DFT results

Crystal & Symmetry & Case & Method & Remark & Result \\
\hline
Sc$_{2}$OS & R$\bar{3}$m, no. 166 & - & HSE06 & doubtful: it includes the strain energy of another functional's geometry & formation energy per atom -2.38 eV/atom \\
AlNaPoTe & Ima2, no. 46 & - & r2SCAN & doubtful & harmonic average of the effective mass of holes over crystal directions 0.659 m0 \\
SnAg$_{2}$Mg & P4/mmm, no. 123 & - & BEEF-vdW & doubtful & mean carrier speed at the Fermi energy 10.23 10⁵ m/s \\
In$_{7}$P$_{2}$As$_{3}$Sb$_{2}$ & R3m, no. 160 & - & PET-OMat-S (machine-learned potential) & - & stiffness matrix element C44 19.71 GPa; ν$_{VRH}$ 0.288; hardness (Vickers, empirical estimate) 3.375 GPa; aggregate compressional wave velocity V$_{P}$ 3.811 km/s; polycrystalline transverse sound velocity 2.080 km/s; Θ$_{D}$ (elastic) 220.7 K \\
InCd$_{2}$NaSe$_{2}$S$_{2}$ & Fmm2, no. 42 & - & ωB97X & - & cell volume per atom 27.8 Å^3/atom \\
HfMg$_{2}$S$_{3}$O & Cm, no. 8 & - & MACE-MPA-0 (machine-learned potential) & - & G$_{Hill}$ 21.36 GPa; Hill Young's modulus E$_{H}$ 52.47 GPa; ν$_{VRH}$ 0.228; aggregate compressional wave velocity V$_{P}$ 3.995 km/s; polycrystalline transverse sound velocity 2.370 km/s; Θ$_{D}$ (elastic) 282.5 K \\
Nb2VRh & P4/mmm & +3% biaxial strain in the (001) plane & PBEsol & - & cell volume per atom 15.9 Å^3/atom \\
CdZn$_{3}$Mg$_{2}$Se$_{2}$Te$_{4}$ & C2, no. 5 & - & PBEsol & - & aggregate compressional wave velocity V$_{P}$ 3.764 km/s; polycrystalline transverse sound velocity 1.887 km/s; Θ$_{D}$ (elastic) 206.4 K \\